Calculated properties

Calculations on interstitial indium near the interface between amorphous HfO2 and the underlying amorphous In3GaZn2O8 (5.3 Å into the amorphous HfO2 from interface 1, bonded to 6 O at charge +3, bonded to 1 Hf + 4 O at charge +1) with DFT-HSE06 (remark: one site in one model; the defect moves or rebonds away from this site; this method missed its lab check) yield an isotropic part of the 115In hyperfine tensor at the atom with the largest spin, charge state +2 of 9439.8 MHz.